Calculated properties

CsInO<sub>2</sub> (R-3m, no. 166) was studied in MACE-MPA-0+D3(BJ) (machine-learned potential), where its mean atomic volume equals 17.3 Å3/atom.